DFT results

LaLu₃IrAu₃ (space group No. 6) was studied in r²SCAN, where its formation energy equals -0.91 eV per atom.
europium borate (space group No. 160) was studied in r2SCAN+rVV10, where its formation energy equals -2.94 eV per atom.
Within GGA-PBE, HfTa₃O₆ (space group No. 148) is found to have a formation energy of -2.63 eV per atom.
Within r²SCAN, MgNiBi₂ (space group No. 63) is found to have a formation energy of 0.07 eV per atom.
NaCdCl₃ (space group No. 166) was studied in vdW-DF3-opt2, where its formation energy equals -1.48 eV per atom.
Within r2SCAN+rVV10, Cs₂La₂CoS₅ (space group No. 156) is found to have a formation energy of -1.77 eV per atom.
Within GGA-PBE, CrRh6ZnC (space group F-43m) is found to have a formation energy of -0.09 eV per atom.
K₄NiO₄ (space group No. 82) was studied in r²SCAN, where its formation energy equals -1.19 eV per atom.